First-principles data

We ran vdW-DF2 on neutral antisite Si on the Cu sublattice (next to 8 Cu and 2 Si) in triclinic CaCu<sub>11</sub>Si [P-1] (26-atom cell) and found that its density of states within about 0.4 eV of the Fermi level is 0.319 states/eV per atom.

We ran r²SCAN+SOC on a vanadium atom occupying a Ta lattice site (site 3 of 3) in trigonal Al<sub>2</sub>C<sub>4</sub>Ta<sub>5</sub>Zr [P-3m1] (1 in 20) and found that its density of states within about 0.4 eV of the Fermi level is 0.272 states/eV per atom.